W2Ag (P-3m1), (11-20) surface plane, film 11.6 angstroms in thickness; PBE; density of states within about 0.2 eV of the Fermi level 0.837 states/eV per atom
HfScZr2Cu4Si8 (I4mm); PBE; formation energy -0.48 eV/atom
ordered In0.25Al0.75P (P3m1), (11-20) surface plane, film 9.9 angstroms in thickness; HSE06@PBE; electron affinity 3.64 eV
β-NaFeO2-type lithium indium selenide, (010) surface plane, film 12.8 angstroms in thickness; PBE+D3; ionization potential 6.03 eV
ordered W0.5Mo0.5N (P3m1), (11-20) surface plane, film 5.6 angstroms in thickness; LDA; work function 4.62 eV
Si3GeSn2 (Imm2), substitutional Co on the Si site (next to 4 Sn), 1/15 substitution; PBEsol; substitution energy 1.41 eV
wurtzite boron phosphide (P6_3mc), neutral missing B atom, 36-atom supercell; LDA (remark: doubtful); net spin moment of the cell 0.250 μB; largest spin moment on one atom 0.045 μB
GeSi3 (R3m), (11-20) surface, 3.9 Å film, hydrogen-capped; PBEsol; distance between the film's outermost nuclei other than H 1.949 Å; shortest distance between two atoms other than H 2.340 Å
antiperovskite Ca3PbO (Pm-3m), substitutional Mn on the Pb site, 1/8 substitution; BLYP (remark: doubtful: it includes the strain energy of another functional's geometry); substitution energy 3.49 eV
tetragonal silicon disulfide; LDA; computed widest gap near the Fermi level 3.089 eV; computed gap between filled and empty levels 3.089 eV
K2NiO2 (I4/mmm); PBE; shear modulus (Hill average) 14.59 GPa; Young's modulus (Hill average) 37.22 GPa; elastic constant C11 40.04 GPa; elastic constant C12 15.97 GPa; elastic constant C13 17.65 GPa; elastic constant C33 76.62 GPa
tungsten disulphide (WS2), 2D slab; PBE; ionization potential 5.72 eV
AlIn5P5As (P1); PBE; mean distance from Al to its 4 nearest neighbours 2.429 Å
Pb3Sn2S5 (C2/m), (010) surface plane, film 11.7 angstroms in thickness; PBEsol; ionization potential 4.27 eV
VSnS3Se (P21/m), sheet, 1 layer; PBE+D3(BJ); cleavage energy 0.41 J/m2
LiNbO2 (P63/mmc), (11-20) surface, 5.7 Å film; PBE; electron affinity 2.78 eV
ordered Cd0.75Zn0.125Hg0.125Se (P1); HSE06; computed band gap 1.38 eV
Sc2AlAs3 (Immm), (001) surface plane, film 5.7 angstroms in thickness; LDA; work function 3.98 eV
ordered In0.75Ga0.25Sb0.25P0.75 (R3m); r²SCAN; lattice constant a 8.405 Å; lattice constant c 10.37 Å
silver(I) carbonate (Ag2CO3) (P2_1/m), (001) surface plane, film 14.8 angstroms in thickness; r²SCAN; surface energy 0.53 J/m2
ordered Ba0.5Sr0.5TiO3 (Pm), neutral O interstitial, 30-atom supercell; PBEsol; largest shift of a host atom 0.955 Å
HfWN2 (P-6); LAK; computed band gap 0.00 eV
Mg7La (P4/mmm), neutral Mg vacancy (site 3 of 4), under +2% of biaxial strain in the (001) plane, 64-atom cell, La-rich; PBE (remark: doubtful: it includes the strain energy of another functional's geometry); formation energy 0.18 eV
silicon (Si), (110) surface plane, d_slab = 7.7 Å, hydrogen termination; HSE06; ionization potential 5.17 eV